According to r2SCAN on HSE06 geometries, Zn on Ga's site next to interstitial H in β-Ga2O3 (C2/m) (charge +1, spin 1/2, on the Ga site with 4 O at a mean 1.84 Å, about C1 symmetry, nucleus: O with 3 Ga at 1.86 to 2.01 Å, 2.43 Å from the atom with the most spin) (remark: in a test radical the isotropic part was over 25% off the all-electron value) has an isotropic ¹⁷O hyperfine coupling a of -52.6 MHz and an axial ¹⁷O hyperfine coupling b (A∥ = a + 2b) of -37.7 MHz. According to DD-PBE0 on HSE06 geometries, S on O's site in monoclinic ZrO2 (P21/c) (charge +3, spin 1/2, on the O site with 3 Zr at a mean 2.09 Å, about C1 symmetry, nucleus: O with 4 Zr at 2.12 to 2.31 Å, 2.89 Å from the atom with the most spin) (remark: this charge is never the stable one) has an isotropic ¹⁷O hyperfine coupling a of -5.58 MHz, an axial ¹⁷O hyperfine coupling b (A∥ = a + 2b) of -3.82 MHz, a quadrupole coupling eQVzz/h of ¹⁷O of -0.68 MHz and a net spin on the atom (in its Voronoi cell) of 0.025 electrons. At the r2SCAN on HSE06 geometries level, Ca on Al's site next to Hf on Al's site in α-Al2O3 (R-3c) (charge +2, spin 1, about C1 symmetry, nucleus: O with 3 Al at 1.87 to 1.94 Å, 1 O at 2.13 Å and 1 Ca at 2.14 Å, 5.83 Å from the atom with the most spin) (remark: in a test radical the isotropic part was over 25% off the all-electron value) shows an isotropic ¹⁷O hyperfine coupling a of -41.9 MHz and an axial ¹⁷O hyperfine coupling b (A∥ = a + 2b) of -34.6 MHz. At the PBEsol on HSE06 geometries level, Hf-site W complexed with Hf-site Y in monoclinic hafnium dioxide (#14) (charge 0, spin 1/2, about C1 symmetry, nucleus: O with 1 W at 2.11 Å and 3 Hf at 2.17 to 2.27 Å, 2.11 Å from the atom with the most spin) shows an isotropic ¹⁷O hyperfine coupling a of 0.26 MHz, an axial ¹⁷O hyperfine coupling b (A∥ = a + 2b) of -4.86 MHz, a quadrupole coupling eQVzz/h of ¹⁷O of -2.17 MHz and a net spin on the atom (in its Voronoi cell) of 0.042 electrons. According to DD-PBE0 on HSE06 geometries, La-site Sr complexed with La-site Y in A-type lanthanum(III) oxide (charge 0, spin 1/2, about C1 symmetry, nucleus: O with 1 Y at 2.42 Å, 1 O at 2.49 Å, 3 La at 2.66 to 2.93 Å and 1 Sr at 2.72 Å, with the most spin) (remark: a lower, rearranged state exists) has an isotropic ¹⁷O hyperfine coupling a of -45.4 MHz, an axial ¹⁷O hyperfine coupling b (A∥ = a + 2b) of -88.4 MHz, a quadrupole coupling eQVzz/h of ¹⁷O of -10.6 MHz and a net spin on the atom (in its Voronoi cell) of 0.593 electrons. According to r2SCAN on HSE06 geometries, Si-site B complexed with antisite Si on the Hf sublattice in HfSiO4 (hafnium orthosilicate) (#141) (charge 0, spin 1/2, about C1 symmetry, nucleus: O with 1 Si at 1.68 Å and 1 Hf at 2.49 Å, with the most spin) (remark: a lower, rearranged state exists; in a test radical the isotropic part was over 25% off the all-electron value) has an isotropic ¹⁷O hyperfine coupling a of -101 MHz and an axial ¹⁷O hyperfine coupling b (A∥ = a + 2b) of -110 MHz. At the DD-PBE0 on HSE06 geometries level, Ti on Mg's site next to interstitial H in MgO (Fm-3m) (charge 0, spin 1/2, about Cs symmetry, nucleus: O with 6 Mg at 2.03 to 2.19 Å and 1 H at 2.04 Å, 3.65 Å from the atom with the most spin) shows an isotropic ¹⁷O hyperfine coupling a of 6.07 MHz, an axial ¹⁷O hyperfine coupling b (A∥ = a + 2b) of 0.86 MHz, a quadrupole coupling eQVzz/h of ¹⁷O of 1.00 MHz and a net spin on the atom (in its Voronoi cell) of -0.006 electrons. At the HSE06 level, Hf-site Co in HfZrO4 (HZO) (#7) (polar orthorhombic phase, Hf and Zr in alternate (001) planes, charge 0, spin 5/2, about C1 symmetry, nucleus: O with 1 Co at 2.09 Å, 1 Hf at 2.10 Å and 2 Zr at 2.12 to 2.23 Å, 2.09 Å from the atom with the most spin) (remark: a lower, rearranged state exists) shows an isotropic ¹⁷O hyperfine coupling a of -9.89 MHz, an axial ¹⁷O hyperfine coupling b (A∥ = a + 2b) of -4.05 MHz, a quadrupole coupling eQVzz/h of ¹⁷O of -1.00 MHz, a field-gradient asymmetry η of 0.86, a net spin on the atom (in its Voronoi cell) of 0.102 electrons and a net s spin on the atom (in its PAW sphere) of 0.006 electrons. At the DD-PBE0 on HSE06 geometries level, Zn-site Mo in ZnO (zinc(II) oxide) (charge +3, spin 1/2, about Cs symmetry, nucleus: O with 1 Mo at 1.79 Å and 2 Zn at 2.13 to 2.14 Å, 1.79 Å from the atom with the most spin) shows an isotropic ¹⁷O hyperfine coupling a of 3.37 MHz, an axial ¹⁷O hyperfine coupling b (A∥ = a + 2b) of 1.96 MHz, a quadrupole coupling eQVzz/h of ¹⁷O of -0.70 MHz and a net spin on the atom (in its Voronoi cell) of -0.011 electrons. At the HSE06 level, As on Si's site next to Hf on Si's site in alpha-quartz SiO2 (P3221) (charge 0, spin 1/2, about C1 symmetry, nucleus: O with 1 Si at 1.63 Å and 1 As at 1.75 Å, 1.75 Å from the atom with the most spin) (remark: this charge is never the stable one) shows an isotropic ¹⁷O hyperfine coupling a of -38.8 MHz, an axial ¹⁷O hyperfine coupling b (A∥ = a + 2b) of -9.75 MHz, a quadrupole coupling eQVzz/h of ¹⁷O of -7.41 MHz, a field-gradient asymmetry η of 0.36, a net spin on the atom (in its Voronoi cell) of 0.054 electrons and a net s spin on the atom (in its PAW sphere) of 0.005 electrons. According to r2SCAN on HSE06 geometries, As on Ge's site next to interstitial H in rutile GeO2 (P42/mnm) (charge +1, spin 1/2, about C1 symmetry, nucleus: O with 2 Ge at 1.87 to 1.92 Å and 1 As at 1.95 Å, 1.95 Å from the atom with the most spin) (remark: this charge is never the stable one; in a test radical the isotropic part was over 25% off the all-electron value) has an isotropic ¹⁷O hyperfine coupling a of -114 MHz and an axial ¹⁷O hyperfine coupling b (A∥ = a + 2b) of -19.3 MHz. At the r2SCAN on HSE06 geometries level, Os on Ti's site in rutile TiO2 (P42/mnm) (charge -1, spin 1/2, about C2h symmetry, nucleus: O with 2 Ti at 1.87 to 1.93 Å and 1 Os at 2.06 Å, 2.06 Å from the atom with the most spin, mean of 2 alike) (remark: in a test radical the isotropic part was over 25% off the all-electron value) shows an isotropic ¹⁷O hyperfine coupling a of -1.29 MHz and an axial ¹⁷O hyperfine coupling b (A∥ = a + 2b) of 0.61 MHz.